Simulation summary

Q: What does r²SCAN give for InAs (F-43m, cubic) (stretched equally in all directions within (111), thickness unconstrained)?
A: The initial biaxial modulus is 122 GPa.